Computed values

the intermediate in the aqueous cleavage of the Ge-O bond of Ge(OH)3-OSiH3 (a cluster model of SiGe's oxide) by F⁻, 6 further explicit waters, etchant at 1 mol/L, associative path; at this point: adduct by B3LYP-D4/C-PCM => Ge(central)–O(leaving) bond length 1.888 angstrom, Ge–F distance to the incoming group 1.867 angstrom, ∠(new bond, bond to LG) 177 °